Calculated properties

formula, space group, system, observed, theory, result
NaZr2Ta4Bi2, I4/mmm, (001) surface, -, r2SCAN, specific surface energy 0.41 J m⁻²
sodium mercury ruthenium oxide (Na3HgRu4O12), R3, -, -, HSE06, volume 12.4 Å³/atom
Ca4Mg3Zn8Os(CO3)16, R-3, no spin, -, r2SCAN, ΔEf -1.84 eV per atom
ordered In0.75Ga0.25N, I-42m, -, -, r2SCAN+rVV10, volumetric mass density 6.82 g/cm^3; energy above the convex hull of competing phases 32 meV per atom; cohesion energy 4.03 eV per atom
Sr2ThGe4O12, P4/nbm, "neutral vacant strontium site, under strontium-rich conditions", -, r2SCAN, formation enthalpy 10.87 eV
BaSrBiTaO6, Pc, -, -, r2SCAN, magnetic moment 0.00 μ_B/atom
Cu23Au7Tl2, I4/mmm, -, -, r2SCAN, area-weighted mean surface energy from the Wulff construction 0.70 J m⁻²; percentage area of the main crystallographic form in the equilibrium habit 64 %; flatness of the Wulff construction 3.52; crystal elongation from the Wulff construction 1; sphericity of the Wulff shape 0.71; energy of formation of a 5 nm nanocrystal 0.109 eV per atom
SeO2, P21, -, SeO2 (P42/mbc): formation enthalpy -230.1 kJ/mol (298 K), r2SCAN+rVV10, ΔEf -0.71 eV per atom